First-principles data

r2SCAN run on Zr2TiS6 (space group P-3m1), neutral Zr vacancy, 36-atom cell (remark: doubtful: the moment doesn't fit the electron count, so bands are partly filled on this k-mesh) finished: calculated energy gap between occupied and unoccupied states = 0.000 eV
PET-MAD-S 1.6 (machine-learned potential) run on In2Ga5Sb7 (space group I-4m2), Zn substituting for Ga (site 1 of 3), 1 in 10 finished: ΔE_sub = 0.27 eV
HSE06 run on trigonal GeSb₄Te₇, Si_Sb defect (site 1 of 2), site fraction 1/16 finished: calculated widest DOS gap near the Fermi level EF = 0.390 eV, calculated energy gap between occupied and unoccupied states = 0.000 eV [experimental value: GeSb4Te7 (amorphous): optical gap = 0.5 eV (film, optical transmission)]
PBEsol+D3 run on gallium aluminum phosphide (GaAl₂P₃) (space group P31m), (101̄0) surface plane, 17.3 Å thick film finished: calculated lowest direct band-gap energy E_dir = 1.679 eV
r2SCAN run on barium strontium germanide (Ba₂SrGe₆) (space group Immm), (100) surface plane, 9.3 Å thick film finished: WF = 3.20 eV
LDA run on ScIrGa intermetallic (space group Pnma), Ge_Ga defect, site fraction 1/8 (remark: doubtful: it includes the strain energy of another functional's geometry) finished: ΔE_sub = -0.16 eV
mBEEF run on Bi₄GeTe₇ (space group P3̄m1) finished: calculated widest DOS gap near the Fermi level EF = 0.511 eV, calculated energy gap between occupied and unoccupied states = 0.511 eV [experimental value: band gap = 0.21 eV (electrical resistivity)]
HSE06 run on β-KP₂SbSe₆ (space group P2₁), V_P (q = 0) defect (site 2 of 2), 40-site supercell finished: calculated widest DOS gap near the Fermi level EF = 1.330 eV, calculated energy gap between occupied and unoccupied states = 1.330 eV, M_tot per cell = 1 μB, maximum local spin moment = 0.419 μB
r2SCAN run on zirconium nickel phosphide (Zr₄NiP) (space group P4/mcc), (101) surface plane, 8.1 Å thick film finished: WF = 3.41 eV
HSE06 run on barium titanium oxide (Ba₂Ti₂O₅) (space group P4/mmm), Heᵢ (q = 0) defect, supercell size: 36 atoms, reference: pure elements (remark: doubtful: it includes the strain energy of another functional's geometry) finished: energy of formation = 1.18 eV
r2SCAN run on Rb2CoO3 (space group Cmce), (110) surface, 7.8 Å film (remark: not the ground state; doubtful: the cells may be in different spin or electronic states, so their differences needn't come from the stated change) finished: E_vac − E_CBM = 3.00 eV
r2SCAN run on zirconium ruthenium germanide (Zr₂RuGe₂) (space group P4/mbm) finished: lattice parameter a = 6.474 Å, c-axis length = 4.168 Å
PBEsol+D3 run on Cu₂GeMgSe₄ (space group I4̄2m), (100) surface plane, 8.6 Å thick film finished: E_vac − E_CBM = 4.32 eV
PBEsol run on S₂Sc₃Si (space group C2/m), In_Sc defect (site 1 of 2), site fraction 1/15 finished: N(E) within ~0.4 eV of EF = 0.350 states/eV per atom
r2SCAN+D3(BJ) run on tin vanadium platinum sulfide (SnVPtS₆) (space group Cm) (remark: doubtful: the cell and its end members may not have kept one structure) finished: E_mix (ref. SnPt₂S₆ and SnV₂S₆, both C2/m) = 35.86 meV/atom
N12 run on VNi₅ intermetallic (space group C2/m), (110) surface plane, 12.5 Å thick film (remark: doubtful: it includes the strain energy of another functional's geometry) finished: specific surface energy = 2.68 J m-2
HSE06 run on ordered Ba₀.₅Sr₀.₂₅Ca₀.₂₅O (space group P4/mmm) finished: crystallographic density Dx = 5.191 g/cm³, average nearest-neighbor distance ⟨dNN⟩ = 2.648 Å, lattice parameter a = 5.307 Å, c-axis length = 5.296 Å, average distance from Sr to its 6 nearest neighbors = 2.652 Å, average distance from Ba to its 6 nearest neighbors = 2.652 Å
r2SCAN+D3(BJ) run on ordered W₀.₇₅Mo₀.₂₅Se₂ (space group P6̄m2), Te_Se defect (site 4 of 4), site fraction 1/24 finished: lattice parameter a = 3.309 Å, c-axis length = 26.25 Å, doped-site bond distance d_avg, averaged over the 3 nearest neighbours = 2.704 Å, relative change in volume per atom = 1.061 %
optB88-vdW run on CN₂VW₂ (space group P6̄m2) finished: N(E) within ~0.4 eV of EF = 0.368 states/eV per atom
LDA run on calcium gold silver nitride (Ca₄AuAgN₂) (space group Amm2), (010) surface plane, 8.8 Å thick film (remark: doubtful: it includes the strain energy of another functional's geometry) finished: specific surface energy = 1.41 J m-2
SCAN+rVV10 run on 1T-SiTe₂ finished: calculated energy band gap = 0.00 eV
r2SCAN run on Li₂O₁₂RuSc₂Ti₃ (space group P1) finished: heat of formation = -3.02 eV/atom
TM run on palladium telluride (Pd₃Te₄) (space group I4₁/amd), Cu_Pd defect (4-fold site), site fraction 1/12 finished: N(E) within ~0.4 eV of EF = 0.568 states/eV per atom
PBEsol run on O₂Si (space group C2/c), Br_O defect (site 1 of 3), x_Br = 2.78% finished: M_tot per cell = 1 μB, maximum local spin moment = 0.134 μB